## Hf$_2$Zr$_7$ (P-62m)
optPBE-vdW results
N(E) within ~0.4 eV of E$_F$: 1.183 states/eV per atom